First-principles data

r²SCAN run on CrAs2 (space group Pnnm), spins up-down-up-down finished: total magnetic moment per atom = 0.0 μB per atom
HISS run on MnPt2Co3 (space group C2/m), +0.75% uniaxial strain along [010] finished: total magnetic moment per atom = 1.8 μB per atom